Calculated properties

| crystal | symmetry | theory | mean atomic volume [Å3/atom] |
|---|---|---|---|
| NbHf3N4 | P-6m2 | PBEsol | 11.2 |
| Ag3Au3TaNbS8 | C222 | PET-MAD-S 1.6 (machine-learned potential) | 26.8 |